Within DFT-r2SCAN, beta-pentalithium aluminate is found to have an electronic permittivity by r2SCAN of 2.65.
Within DFT-r2SCAN, matlockite-type SrBrF (P4/nmm) is found to have an electronic permittivity by r2SCAN of 3.03.
Within DFT-r2SCAN, orthorhombic Li3AgO2 (Ibam) is found to have an electronic permittivity by r2SCAN of 4.24.
Within DFT-r2SCAN, Sr3(BO3)2 (R-3c) is found to have an electronic permittivity by r2SCAN of 2.94.